First-principles data

NiAl3 [#12], (111) face, spin-paired calculation | r2SCAN meta-GGA | work function φ: 4.21 eV
Pt2CuAl [#123], (221) face | r2SCAN meta-GGA | work function φ: 4.73 eV
GaCr2O5 [#63], (023) face | r²SCAN+rVV10 | work function φ: 5.36 eV
TiP-type ZrAs, (10-12) face | r2SCAN meta-GGA | work function φ: 3.32 eV
V5B12 [P6/mmm], (0001) surface | GGA-PBEsol | work function φ: 6.47 eV
La32CTe23 [I-4], (100) surface | r²SCAN+rVV10 | work function φ: 3.16 eV
Sc2MgCu2 [#127], (210) face | r2SCAN meta-GGA | work function φ: 3.45 eV
Pd3B [P21/c], (011) surface | r2SCAN meta-GGA | work function φ: 4.47 eV